Computed values

Hf2TiCN2 [P3m1] by PW91 (remark: doubtful: it includes the strain energy of another functional's geometry) => formation energy from the elements -1.54 eV per atom
Zr2Si3Ge5 [R3m] by PBE => formation energy from the elements 0.16 eV per atom
hexagonal BeSiN2 [P-6m2] by PET-MAD-S 1.6 (machine-learned potential) => formation energy from the elements -0.26 eV per atom
trigonal InAuB2C2 [P-3m1] by PBE (remark: doubtful: it includes the strain energy of another functional's geometry) => formation energy from the elements 0.45 eV per atom
tetragonal GeYSbS4 [I-4m2] by PBE => formation energy from the elements -0.83 eV per atom
Pb2ZrTiO6 [I4mm] by revPBE (remark: doubtful: it includes the strain energy of another functional's geometry) => formation energy from the elements -2.23 eV per atom
cubic AgAl5Se8 [F-43m] by MACE-MPA-0+D3(BJ) (machine-learned potential) => formation energy from the elements -0.77 eV per atom
Th2CoAu3 [P-6m2] by r²SCAN => formation energy from the elements -0.51 eV per atom